DFT results

Within PBEsol, Ba substituting for La (site 1 of 2) in LaZnSn (space group P63/mmc) (1 in 12) is found to have a substitution energy of 0.47 eV.